Simulation summary

## Bi2 Hg13 Se9 Te6 in P1, No. 1, distant pair
r²SCAN results
minimum distance between the two bismuth atoms: 6.746 Å

## Cd1 P2 in Pna2_1, No. 33, Li_Cd, 1 out of 8
GGA-PBEsol results
remark: doubtful
total magnetic moment per cell: 0.178 μ_B
largest local spin magnetic moment μ_spin: 0.011 μ_B

## Au1 Cs1 Se3 in C2/c, No. 15, (010) facet, thickness t = 13.1 Å
r2SCAN+rVV10 results
surface energy γ: 0.28 J m-2

## arsenopyrite-type FeAsSe, (100) facet, thickness t = 10.7 Å
HSE results
calculated band gap: 1.01 eV
experiment: bulk FeAsSe (arsenopyrite type, P21/c): band gap 0.6 eV (ceramic, thermal gap, from data at 600-900 K, resistivity versus temperature)

## Sc3Sb2S in P-3m1, (11-20) surface, 5.9 Å film
r2SCAN+SOC results
N(E) within ~0.2 eV of E_F: 0.461 states/eV per atom

## Ni2AgCu5 in Pmm2
SevenNet-0 (machine-learned potential) results
remark: without LO-TO splitting
highest-frequency Γ mode without LO–TO splitting: 254 cm-1

## Co1 Fe3 Pt4 in P4/mmm, No. 123, (110) facet, thickness t = 9.5 Å
r²SCAN results
N(E) within ~0.2 eV of E_F: 0.749 states/eV per atom
spin polarization ratio near the Fermi energy: -52.81 %
largest local spin magnetic moment μ_spin: 3.459 μ_B

## Au1 Ga2 Pt1 in P-3m1, No. 164
r2SCAN+SOC results
N(E) within ~0.4 eV of E_F: 0.338 states/eV per atom

## trigonal silver fulminate (AgNCO)
HSE results
calculated maximum gap around the Fermi energy: 4.239 eV
calculated E_LUMO − E_HOMO: 4.239 eV

## Ag2 Co1 Cu1 in Pmm2, No. 25
HSEsol results
remark: doubtful: the run may have ended in a false, metastable or unconverged electronic or spin state
largest local spin magnetic moment μ_spin: 2.403 μ_B

## perovskite YTiO3 in Pnma, Ge substituting for O (4-fold site), 1 in 24
PBEsol+DMFT results
largest long-lived d-shell local moment in the paramagnetic state: 0.900 μ_B
largest instantaneous d-electron local moment: 1.365 μ_B

## HfZrAsP in P-3m1
MACE-MPA-0 (machine-learned potential) results
bulk modulus K: 132 GPa

## Mn2Ga2Ge in P-3m1, (10-10) surface, 10.6 Å film
MVS results
remark: doubtful
work function: 4.54 eV

## Si9 Sn1 in Cm, No. 8, Al_Si (site 4 of 5), 1 out of 45
HSE results
calculated maximum gap around the Fermi energy: 0.425 eV
calculated E_LUMO − E_HOMO: 0.000 eV

## Ag3 In8 Zn1, (111) slab, thickness ≈ 11 Å, Al substituted for the outermost In
HSE results
calculated band gap: 0.00 eV

## theta-CuGa2 in P4/mmm
v2-sregTM results
N(E) within ~0.2 eV of E_F: 0.250 states/eV per atom
avg. Fermi velocity v_F: 11.24 10⁵ m/s

## C1 In1 Zr6 in R-3, No. 148, (11-20) facet, thickness t = 12.8 Å
PET-OMAD-S (machine-learned potential) results
surface energy γ: 1.61 J m-2

## Ti3MnFe2 in P4/mmm
r²SCAN results
N(E) within ~0.4 eV of E_F: 0.455 states/eV per atom
spin polarization ratio near the Fermi energy: -47.19 %
largest local spin magnetic moment μ_spin: 1.010 μ_B

## Ge1 Hf2 in I4/mcm, No. 140, In_Ge, 1 out of 8
HSE results
substitution energy E_sub: 2.11 eV

## La2Rh2Pd in P4/mbm, (101) surface, 6.9 Å film
MS-B86bl results
remark: doubtful: it includes the strain energy of another functional's geometry
surface energy γ: 0.95 J m-2

## Hf3MoN4 in C2/m
PET-OMat-S (machine-learned potential) results
average volume per atom: 11.3 Å3/atom

## B2 Ir1 Ru1 Y1 in I-4m2, No. 119, Ni_Ru, 1 out of 5
SG4 results
N(E) within ~0.4 eV of E_F: 0.319 states/eV per atom

## Pd4AuAl in C2/m, neutral Au vacancy, 36-atom cell
r2SCAN-L results
N(E) within ~0.4 eV of E_F: 0.580 states/eV per atom

## Ga2 La1 Y1 in P4/mmm, No. 123, (110) facet, thickness t = 5.1 Å
HSE results
calculated band gap: 0.00 eV